{"compound": "Cd5HgS5Se", "space_group": "P3m1", "method": "DFT (PBEsol)", "volume [Å³ per atom]": 25.4}
{"compound": "SrGaAlTe4", "space_group": "P4/nbm", "method": "Hartree-Fock", "remark": "without LO-TO splitting", "highest zone-center phonon [cm⁻¹]": 365}
{"compound": "chalcopyrite AgAlS2", "space_group": "I-42d", "method": "hybrid DFT (HSE06)", "formation energy [eV per atom]": -0.89}
{"compound": "RhPt5", "space_group": "C2/m", "method": "PET-MAD-S 1.6 (machine-learned potential)", "remark": "without LO-TO splitting", "highest zone-center phonon [cm⁻¹]": 196}